formula; case; functional; remark; Bader charge of Hf (ground state) [e]; Bader charge of Hf (with the core hole, counting its charge) [e]
HfO2(-111) (monoclinic, hydroxylated, 2.3 terminal OH nm⁻² + 2.3 bridging OH nm⁻²); "surface Hf atom (bonded to 6 O, and to Cl of the adsorbate; 1.9 Å below the adsorbate-free surface's top heavy atom; one of 2 alike) beside reacted PCl3 (split into Cl2P (on Hf and O) and Cl (on Hf)), coverage 0.76 per nm²"; r2SCAN on r2SCAN+rVV10 geometries; other products may be lower; 2.63; 2.77